{"compound": "Cu", "space_group": "Fm-3m", "system": "Re substituting for Cu at the unstable stacking fault for 1/2[1-10] slip on (110)", "method": "PBEsol on r2SCAN geometries", "remark": "not checked against measurements", "segregation energy at the site closest to the fault plane (negative = bound) [eV]": 0.259, "segregation energy at the lowest-energy site near the fault (negative = bound) [eV]": -0.018}